Crystal & Space group & System & Theory & Remark & Highest-frequency Γ mode without LO–TO splitting [cm⁻¹] \\
\hline
tetragonal TiPd2Sb & P4/mmm & - & PET-OMAD-S (machine-learned potential) & without LO-TO splitting & 234 \\
cubic HfNiCuIn & F-43m & under biaxial strain of -3% in the (001) plane, other dimensions fixed & HSE & without LO-TO splitting & 205 \\